Computed values

Within HSE06+D3, cubic PtSn3S8 [P4332, No. 212] is found to have a calculated lowest direct bandgap of 2.54 eV, a D_calc of 5.21 g/cm3 and a formation energy ΔEcp relative to the most competing phases of -1 meV atom⁻¹. Within DFT-r2SCAN, triclinic Cs6K4Pd3Pt2C10 [P1, No. 1] is found to have an E_f of -0.1 eV/atom. In2SiTe [I-42d] (temperature: 300, bands: hse06, carriers: electrons, doping: 19) was studied in AMSET without the carriers' screening of phonons (r2SCAN's bands fitted to HSE06's, with spin-orbit coupling), where its AMSET thermopower at n = 10¹⁹ cm⁻³ and T = 300 K equals -60 μV/K, its n-type PF_max at 300 K calculated with AMSET equals 6.3 μW/(cm K²), its AMSET-calculated best-axis power factor (PF) at 300 K, maximized over electron concentration equals 6.6 μW/(cm K²), its thermoelectric power factor (PF) anisotropy ratio, best/worst axis, with electron doping optimised for the best axis (AMSET, T = 300 K) equals 1.1 and its peak n-type ZT at 300 K with an assumed lattice thermal conductivity equals 0.17. Within DFT-r2SCAN, tetragonal Ti4FeSb2 [I4/mcm, No. 140] is found to have a magnetization M of 0.0 μB/atom. Within DD-RSH-CAM with spin-orbit coupling, tetragonal TiNBr [P4/nmm, No. 129] is found to have a calculated bandgap difference (lowest direct − fundamental, DD-RSH-CAM) of 0.00 eV. Within DFT-r2SCAN, the (201) surface of CaMnB4 [P4/mmm] is found to have a surface energy σ of 2.0 J/m2. orthorhombic Au2SnSb [Pmn21, No. 31] was studied in DFT-r2SCAN, where its rigidity modulus equals 23 GPa and its modulus of elasticity equals 64 GPa. Within r2SCANh, trigonal Ca2H2Te [P-3m1, No. 164] is found to have a calculated lowest direct bandgap of 2.85 eV, a D_calc of 3.27 g/cm3 and a formation energy ΔEcp relative to the most competing phases of 101 meV atom⁻¹. Within Boltzmann equation in r2SCAN, rhombohedral Nd3O4F [R-3m, No. 166] (temperature: 300) is found to have a lattice thermal conductivity (κxx + κyy + κzz)/3 at 300 K in r2SCAN of 3.44 W/m-K, a 300 K lattice thermal conductivity (LTC) in the lowest-κ direction from r2SCAN Boltzmann transport calculations of 2.66 W/m-K, a κL anisotropy (max/min) at 300 K from the r²SCAN phonon BTE of 1.44, a mean phonon Γ/ω (r2SCAN, 300 K) of 3.0 % and a proportion of κL due to wave-like phonon tunnelling at 300 K (Boltzmann equation, r2SCAN) of 12.21 %. monoclinic MgMoO4 [P21/m, No. 11] (temperature: 300) was studied in r2SCAN+U, where its lattice thermal conductivity along the c axis at 300 K (BTE, r2SCAN+U) equals 1.86 W/m-K. Within DFT-r2SCAN, Cu3GeSe4 [I-42m] is found to have a D_calc of 5.70 g/cm3, a formation energy ΔEcp relative to the most competing phases of -15 meV atom⁻¹, a cohesive energy per atom of 3.52 eV/atom and a density of states at the Fermi energy of 0.52 per eV per atom. trigonal PoSe3 [P-3m1, No. 164] was studied in optB86b-vdW, where its mean atomic volume equals 27 Å³/atom. Within DFT-PBEsol, the (110) facet of cubic Pd2Al [Fm-3m, No. 225] is found to have an E_vac − EF of 4.7 eV. The (102) facet of tetragonal Mg5Si3 [I4/mcm, No. 140] was studied in DFT-PBEsol, where its E_vac − EF equals 3.8 eV. Within DFT-r2SCAN, rhombohedral LuInO3 [R-3, No. 148] is found to have an E_f of -2.8 eV/atom. Within DFT-r2SCAN, tetragonal CaAg2GeTe4 [I-42m, No. 121] is found to have a B0 of 35 GPa. Within DFT-r2SCAN, ZnGeN2 [P-4m2] is found to have a rigidity modulus of 104 GPa and a modulus of elasticity of 264 GPa. Within rev-vdW-DF2, tetragonal BaPt(CN)4 [P4/mcc, No. 124] is found to have an E_f of -0.2 eV/atom. The (110) facet of orthorhombic Na2AlNbO5 [Ima2, No. 46] was studied in DFT-r2SCAN, where its surface energy σ equals 1.1 J/m2. Within DFT-r2SCAN, Sc2Ti3O9 [Cmcm] is found to have a magnetization M of 0.0 μB/atom. tetragonal La3Ge6N11 [P4bm, No. 100] was studied in DFT-r2SCAN, where its D_calc equals 5.89 g/cm3 and its cohesive energy per atom equals 5.09 eV/atom. Within Boltzmann equation in r2SCAN, tetragonal Mg4SnAs2Se3 [I-4m2, No. 119] (temperature: 300) is found to have a lattice thermal conductivity (κxx + κyy + κzz)/3 at 300 K in r2SCAN of 13.7 W/m-K, a 300 K lattice thermal conductivity (LTC) in the lowest-κ direction from r2SCAN Boltzmann transport calculations of 8.67 W/m-K, a κL anisotropy (max/min) at 300 K from the r²SCAN phonon BTE of 1.87, an average relative linewidth ⟨Γ/ω⟩ at 300 K from the r2SCAN phonon Boltzmann equation of 0.69 % and a proportion of κL due to wave-like phonon tunnelling at 300 K (Boltzmann equation, r2SCAN) of 0.74 %. Within DFT-r2SCAN, hexagonal CsHf3Bi4Te [P6/mmm, No. 191] is found to have a D_calc of 8.89 g/cm3, a formation energy ΔEcp relative to the most competing phases of 56 meV atom⁻¹, a cohesive energy per atom of 3.89 eV/atom and a density of states at the Fermi energy of 0.45 per eV per atom. The (10-1) facet of monoclinic Sr2RhCd [P21/m, No. 11] was studied in DFT-r2SCAN, where its surface energy σ equals 0.3 J/m2. monoclinic PbTi2SnW2O12 [C2, No. 5] was studied in DFT-r2SCAN, where its E_f equals -2.5 eV/atom. rhombohedral CaLa2Si2S2 [R-3m, No. 166] was studied in DFT-r2SCAN, where its rigidity modulus equals 39 GPa and its modulus of elasticity equals 100 GPa. Within AMSET without the carriers' screening of phonons (r2SCAN's bands fitted to HSE06's, without spin-orbit coupling), cubic Sr2HgSn [Fm-3m, No. 225] (temperature: 600, bands: hse06, carriers: holes, doping: 19) is found to have an inverse hole lifetime due to polar phonons in the impurity-free crystal at 600 K of 21.1 per ps and a Seebeck coefficient calculated with AMSET at 600 K and a hole concentration of 10¹⁹ cm⁻³ of 410 μV/K. As measured, NH4Br (solid, Pm-3m) has a formation enthalpy of -64.61 kcal/mol (298 K). Within rev-vdW-DF2, NH4Br [P-43m] is found to have an E_f of -0.5 eV/atom. trigonal Li4Cd2P2Se [P-3m1, No. 164] was studied in r2SCAN+D4, where its E_f equals -0.8 eV/atom. Mg3BeS4 [R3m] was studied in DD-r2SCANH, where its offset of the lowest direct gap above the band gap computed with DD-r²SCANH equals 0.61 eV. Sc2AlSi2 [P4/mbm] was studied in DFT-r2SCAN, where its mean atomic volume equals 17 Å³/atom. orthorhombic GdMnNi2Cu2 [Cmmm, No. 65] was studied in DFT-r2SCAN, where its B0 equals 125 GPa.